At the TASK level, Ti2Cr (I4/mmm) shows a density of states within about 0.2 eV of the Fermi level of 1.427 states/eV per atom and a mean Fermi velocity of 2.780 10⁵ m/s.

At the DFT (PBEsol) level, cubic K2TeCl6 (Fm-3m) (on the lattice of Rb2TeCl6) shows a computed band gap of 2.5 eV.

According to optB88-vdW, Co2Pt3Pd2 (C2/m) (spins ferromagnetic) has a net moment of 0.8 μB per atom.

At the DFT (r2SCAN) level, AuCu3-type LuPd3 shows a density of states within about 0.2 eV of the Fermi level of 0.542 states/eV per atom, a mean Fermi velocity of 4.412 10⁵ m/s, a shear modulus (Hill average) of 61.66 GPa, a Young's modulus (Hill average) of 162.6 GPa, an elastic constant C11 of 203.0 GPa and an elastic constant C12 of 122.5 GPa.

At the DFT (r2SCAN) level, Mg2Cd4Se5S (P1) (on the lattice of Mg2Hg4Se5S) shows a mean electron mass of 0.15 electron masses.

At the DFT (LDA) level, SeOH2 (Pca21) (remark: doubtful: it relaxed to a cell whose proportions differ from the given one's by over 8%) shows a hole mass (harmonic mean over directions) of 0.821 m_e.

When unstrained SiC (α, wurtzite, P63mc) is measured, the electron mass is 0.6 m_e. According to DFT (PBEsol), 8H-carborundum (P63mc) (under biaxial strain of -2.4% in the (11-20) plane, other dimensions fixed) has a mean electron mass of 0.37 electron masses.

At the DFT (PBEsol) level, trigonal V3FeAl2C2 (P3m1) (biaxially strained by -2% in the (0001) plane) shows a net moment of 0.2 μB per atom.

At the GLLB-SC level, CdAuF5 (P-1) (-2.25% biaxial strain in the (001) plane) shows a computed band gap of 3.7 eV.

According to MACE-MPA-0 (machine-learned potential), tetragonal Ti2TaOs (P4/mmm) has an energy of formation of -0.3 eV per atom.

According to HSEsol, triclinic C8H6N2O2Te4 (P-1) (biaxially strained by -1% in the (010) plane) has a computed band gap of 0.0 eV.

According to hybrid DFT (HSE06), Cu4NiSn (C2) has a lowest optical phonon at the zone centre (negative if imaginary) of 85.60 cm⁻¹.

According to DFT (r2SCAN), tetragonal CSi4 (I41/amd) has a density of states within about 0.2 eV of the Fermi level of 0.083 states/eV per atom.

At the DFT (r2SCAN) level, monoclinic ZrTaAg8 (C2/m) shows a volume of 18 Å³ per atom.

When PdSn (oP8, Pnma) is measured, a = 6.13 Å (on the paper's own axes). According to DFT (r2SCAN), orthorhombic PdSn (-1.6% [010] uniaxial strain) has a lattice constant a of 6.204 Å, a lattice constant b of 3.852 Å, a lattice constant c of 6.526 Å, a density of 9.588 g/cm³, a mean distance to the nearest neighbour of 2.668 Å and a shortest distance from Sn to its first shell of neighbours of 2.668 Å.

According to DFT (LDA), trigonal NaLiZnO2 (P3m1) (uniaxially strained by -3.6% along [0001], zero transverse strain) has a computed smallest direct gap of 1.982 eV.

At the r²SCAN+rVV10 level, rhombohedral Cu2MoCl6 (R-3) shows a net moment of 0.2 μB per atom.

At the MACE-MPA-0 (machine-learned potential) level, tetragonal Co2NiGa (P4/mmm) shows an energy of formation of -0.1 eV per atom.

At the HSE12s level, tetragonal Nb3Mo5 (P4/mmm) shows a lowest optical phonon at the zone centre (negative if imaginary) of 72.50 cm⁻¹.

According to SevenNet-0 (machine-learned potential), Hg2Cd3S4Te (R3m) (+1.5% biaxial strain in the (10-10) plane) has a volume of 29 Å³ per atom.

At the optPBE-vdW level, tetragonal Ir3Co4Ni (P4mm) shows a density of states within about 0.2 eV of the Fermi level of 1.408 states/eV per atom, a spin polarisation near the Fermi level of -18.25 % and a largest spin moment on one atom of 1.700 μB.

At the vdW-DF2 level, rhombohedral Zn5S3Se2 (R3m) shows a volume of 23 Å³ per atom.

According to PBEsol+U, AuScO2 (R-3m) (on the lattice of AgScO2) has an elastic Debye temperature of 334.6 K.

At the hybrid DFT (HSE06) level, monoclinic Na2Li2IrO4 (C2/m) shows a net moment of 0.1 μB per atom.